PBEsol on HSE06 geometries gives a germanium interstitial defect in Si (charge +1, spin 1/2, about C3v symmetry, nucleus: Si with 4 Si at 2.34 to 2.49 Å and 1 Ge at 2.46 Å, 2.46 Å from the atom with the most spin, mean of 3 alike) (remark: this charge is never the stable one; probably depends on the cell's size; the isotropic part lacks core polarization) a Fermi-contact hyperfine coupling a for silicon-29 of -25.8 MHz and an axial spin-dipolar term b of the ²⁹Si A-tensor (A∥ = a_iso + 2b) of -1.86 MHz.